Computed values

With PBEsol, we obtain for monoclinic Sc5Al3Ir4Co2Ni2 (#6) a net magnetization of 0.07 μB/atom.
With BEEF-vdW, we obtain for a (010)-oriented orthorhombic RuIrCo3 surface (#44) (t_film = 7.1 Å) a net magnetization of 0.81 μB/atom.